Simulation summary

r2SCAN+U gives Rb2NaFeOF5 (I4mm) an E above hull of 84 meV per atom and a calculated density of 4.05 g/cc.